Formula	Space group	System	Functional	Ionization potential [eV]
ordered Mg0.5Hg0.5S	-	(010)-oriented slab, slab thickness of about 9 Å, indexed in the ordered cell, Hg atoms nearest the surface replaced with Pb	PBEsol+U	6.3
tetragonal RbNa2NiO2(100) surface	I4/mmm	film thickness 4.6 Å	HSE06	2.8
rhombohedral ScInSe2(11-20) surface	R-3m	film thickness 7.7 Å	LDA	4.9
Ba2Ag2S2Se	C2/m	(001) surface, 11.9 Å film	r2SCAN	4.5
Mo5Se8Te2	-	sheet	r2SCAN	5.4
orthorhombic Ba2CaF6(010) surface	Immm	film thickness 11.9 Å	r2SCAN+SOC	6.8
FeSb2O6	-	(100)-oriented slab, approximately 9 Å thick, with S on the outermost O sites	PBEsol	5.6
monoclinic K4ThO4(010) surface	C2/m	film thickness 5.6 Å	HSEsol+SOC	2.8